| Formula | Symmetry | Case | Functional | Remark | Result |
|---|---|---|---|---|---|
| copper vanadium telluride (Cu2VTe4) | P-42m | - | r2SCAN+D3(BJ) | - | formation energy -0.2 eV/atom |
| NaAlSe2 | I-42d | - | HSE06 hybrid DFT | - | calculated band gap 3.7 eV |
| Mg5CdO6 | P-6m2 | on the lattice of Mg5ZnO6 | PBE0-1/3 | - | onset of strong absorption (10 per μm) 6.615 eV; reflectance at 589 nm 5.607 %; refractive index at 589 nm 1.621; extinction coefficient at 589 nm 0.000; refractive index at 193 nm 1.786; extinction coefficient at 193 nm 0.125 |
| Sc2AsN | P4/mmm | - | HSE06 hybrid DFT | - | density of states within about 0.2 eV of the Fermi level 0.040 states/eV per atom |
| Cs2Ac2SeS3 | Pm | +1.6% uniaxial strain along [100] | r2SCAN meta-GGA | - | static dielectric constant 12 |
| zinc cadmium selenide (ZnCd2Se3) | P3m1 | uniaxial [0001] strain of -3% | Stillinger-Weber (force field) | - | energy relative to the unstrained cell 6.158 meV/atom; uniaxial stress, positive in tension -2.562 GPa |
| zirconium titanium nitride (ZrTi2N3) | R32 | - | r2SCAN meta-GGA | - | resistivity from phonons at 300 K (in the basal plane) 39.10 μΩ cm; resistivity from phonons at 300 K (along c) 14.82 μΩ cm; electron-phonon coupling constant λ 0.460; electrons' mean free path at 300 K 5.811 nm |
| intermetallic Mo3IrRhAl3 | P3m1 | - | r2SCAN meta-GGA | doubtful: the average over energy may be far from the value at the Fermi level itself, and can even change the other way | density of states within about 0.2 eV of the Fermi level 0.501 states/eV per atom |
| intermetallic Nb5In3 | Cmmm | - | r2SCAN meta-GGA | without LO-TO splitting | highest zone-center phonon frequency 239 cm-1 |
| ordered Pd3Te0.5Se1.5 | R3 | - | DFT (PBEsol) | - | formation energy -0.3 eV/atom |
| Cs2K2AgAuSb2 | P-1 | - | DD-PBE0 | - | calculated band gap 1.6 eV |
| FeGeO3 | Pmma | - | HLE17 | - | calculated band gap 0.4 eV |
| intermetallic Pt10InSn | C2/m | - | TPSS | - | density of states within about 0.4 eV of the Fermi level 0.840 states/eV per atom |
| Au2MgSiS4 | Pmn21 | - | DFT (PBEsol) | - | mean electron effective mass 0.53 m_e |
| intermetallic AgAl4 | I4/m | - | r2SCAN meta-GGA | - | volume 16 Å³/atom |
| MgCdSe2 | P-4m2 | -1.5% biaxial strain in the (100) plane | r2SCAN meta-GGA | without LO-TO splitting | highest zone-center phonon frequency 315 cm-1 |